| Formula | Space group | Case | Method | Remark | Result |
|---|---|---|---|---|---|
| diffusion of the pair of substitutional S and a vacancy on Si sites along the coincidence interface of tetragonal MoSi2(110) with N-terminated TiN(111) | - | matched at 4:9 surface cells, rotated by 0.1°, TiN strained by 0.9% and 0.6% | PBEsol | the same calculation in r2SCAN missed its lab check; an idealized interface | segregation energy from the same defect in bulk MoSi2 (negative if bound) -1.22 eV |
| TiRu | Pm-3m | Si replacing Ti | r²SCAN | not checked against measurements | solution energy (against bulk Si and bulk Ti) -0.16 eV |